Simulation summary

r2SCAN+rVV10 gives the monoclinic P21/c phase of HfO₂ with 12.5% substitutional V on the cation sublattice, compensated by vacancies on 3.12% of the same sublattice (fully relaxed Hf₂₇V₄O₆₄ supercell, one special quasi-random structure) an ECN of V of 4.1, a mean bond distance of V to its bonded neighbours of 1.776 Å, an ECN of Hf of 6.5, a mean bond distance of Hf to its bonded neighbours of 2.115 Å, an ECN of O of 2.9 and a mean bond distance of O to its bonded neighbours of 2.047 Å.
r2SCAN+rVV10 predicts that the monoclinic P21/c phase of Hf₀.₅Zr₀.₅O₂ with 12.5% substitutional V on the cation sublattice, compensated by vacancies on 3.12% of the same sublattice (fully relaxed Zr₁₄Hf₁₃V₄O₆₄ supercell, one special quasi-random structure) has an ECN of V of 4.1, a mean bond distance of V to its bonded neighbours of 1.774 Å, an ECN of Hf of 6.6, a mean bond distance of Hf to its bonded neighbours of 2.119 Å, an ECN of Zr of 6.5 and a mean bond distance of Zr to its bonded neighbours of 2.127 Å.
r2SCAN+rVV10 predicts that anatase-phase TiO₂ with 1 Ti replaced by V and 1 O replaced by N in a cell of 8 formula units (minimum-energy configuration among those examined, no residual stress, sp. gr. Cm) (remark: not checked against measurements) has an ECoN(V) of 4.5, a maximum atomic displacement of V relative to its ideal position of 0.28 Å, a maximum atomic displacement of O relative to its ideal position of 0.06 Å and a maximum atomic displacement of N relative to its ideal position of 0.14 Å.
r2SCAN+rVV10 gives monoclinic (P21/c) HfO₂ where V occupies 3.12% of the cation sites and N occupies 1.56% of the anion sites (fully relaxed Hf₃₁VO₆₃N supercell, one special quasi-random structure) an ECN of V of 3.0, a mean bond distance of V to its bonded neighbours of 1.772 Å, an ECN of Hf of 6.7, a mean bond distance of Hf to its bonded neighbours of 2.126 Å, an ECN of O of 3.4 and a mean bond distance of O to its bonded neighbours of 2.122 Å.